Calculations on AgBa2N (R3m) with DFT-r2SCAN yield a hole eff. mass (directional harmonic avg.) of 0.761 m_0.

With r2SCAN+D3(BJ), we obtain for KNa2LaI6 (R3) (remark: doubtful) a hole eff. mass (directional harmonic avg.) of 1.252 m_0.

Calculations on Sc2Hg2Cu2TeS5 (P1) with DFT-r2SCAN (remark: doubtful) yield a hole eff. mass (directional harmonic avg.) of 1.084 m_0.

Calculations on BiNa3S4 (I-42m) with DFT-PBEsol (remark: doubtful) yield a hole eff. mass (directional harmonic avg.) of 1.944 m_0.